When the reaction SiH3Cl(g) → SiH2Cl* + H* (dissociative adsorption) at neighbouring atoms of two dimers in one row (bare Si and bare Si) on otherwise H-terminated Si(001)-(2×1) (2.36 nm² surface cell) is calculated with r2SCAN+rVV10, the length of the newly formed Si-Si bond in the product is 2.33 angstrom and the interatomic distance of the newly created H-Si bond in the reaction product is 1.49 angstrom.